Formula & Symmetry & Case & Functional & Result \\
\hline
ordered Mg$_{0.375}$Zn$_{0.625}$O & #8 & neutral O vacancy defect (site 4 of 6), 32-atom cell & r2SCAN & avg. 1NN radial relaxation around the defect (+ outward, − inward) -0.186 Å; largest atomic shift in the host crystal 0.221 Å \\
ordered ZnS$_{0.5}$Se$_{0.5}$ & #8 & (010)-oriented surface, 5.8 Å film & PBE & calculated smallest direct gap 2.653 eV \\